formula, space group, system, theory, result
HfFeAl5, "P4/mmm, no. 123", "Zn_Fe, 1 in 4", HSE, substitution energy E_sub 0.46 eV
CrVO4-type InPO4, -, "Ge_In, 1 in 6", GGA-PBEsol, substitution energy E_sub 2.16 eV
CdS, "P4_2/mnm, no. 136", "(001) surface plane, 10.4 Å film", HSE, mean nearest-neighbour distance 2.476 Å; slab thickness d between the centres of the outermost atoms 8.629 Å; minimum atomic pair distance r_min 2.441 Å
UCu5, "F-43m, no. 216", "neutral Cu_U, 24-atom cell", SOGGA, electronic DOS in a window of about ±0.4 eV centered on the Fermi energy 1.467 states/eV per atom; maximum local spin moment 0.000 Bohr magnetons